compound	symmetry	theory	remark	mean magnitude of the group velocity on the Fermi surface [10⁵ m/s]
SnTe3	P4/mmm	r²SCAN	doubtful	10.26